| formula | space group | theory | result |
|---|---|---|---|
| Ni₉CdIn₂ intermetallic | No. 164 | MACE-MPA-0 (machine-learned potential) | formation energy 0.01 eV/atom |
| barium strontium calcium sulfide (Ba₃SrCa₂S₆) | No. 8 | vdW-DF | volume 30.2 Å³/atom |